First-principles data

| Compound | System | Method | Remark | Result |
|---|---|---|---|---|
| *BCl$_2$ → *BCl + *Cl over Rh(100) | - | harmonic transition-state theory on RPBE//rev-vdW-DF2 | no saddle was found on the path | log10 of the forward rate constant in s⁻¹ at 200 °C 11.5; log10 of the forward rate constant in s⁻¹ at 300 °C 11.9; log10 of the forward rate constant in s⁻¹ at 400 °C 12.3; log10 of the reverse reaction rate per site in s⁻¹ at unit coverages and 300 °C 1.6 |
| detachment of the CCHCHCHCH ring from Ru(cyclo[CCHCHCHCH])(C$_2$H$_5$)(CO)$_2$* on Ru(10$\bar{1}$5), with the ring and Ru(C$_2$H$_5$)(CO)$_2$ both remaining adsorbed | - | harmonic transition-state theory on rev-vdW-DF2 | this method missed its lab check on barriers; an adsorbate's ring lies on the surface, and has nearly left its metal | log10 of the forward rate constant in s⁻¹ at 200 °C 4.8; log10 of the forward rate constant in s⁻¹ at 300 °C 6.4; log10 of the forward rate constant in s⁻¹ at 400 °C 7.5 |
| HCOOH* → HCOO* + H* on Ir(211) precovered with 12.8 F/nm² | cell cross-section 1.09 nm^2 | harmonic transition-state theory on RPBE//rev-vdW-DF2 | the barrier may be too high, as the path starts above the reactants' lowest state; the layer rearranges into a higher form than its reference, and a lower one may exist | log10 of the forward rate constant in s⁻¹ at 200 °C -13.9; log10 of the forward rate constant in s⁻¹ at 300 °C -9.2; log10 of the forward rate constant in s⁻¹ at 400 °C -5.9; log10 of the reverse reaction rate per site in s⁻¹ at unit coverages and 300 °C 3.1; log10 of the unblocked reaction probability per gas-surface encounter at 300 °C (no blocking by the layer) -25.0 |